Simulation summary

PBEsol+DMFT gives FeNi₄Zn₃ in P4/mmm (+1% biaxial strain in the (001) plane) a long-time d-shell moment in the paramagnet (maximum over sites) of 2.338 Bohr magnetons and a largest unscreened (instantaneous) d-shell local moment of 2.637 Bohr magnetons.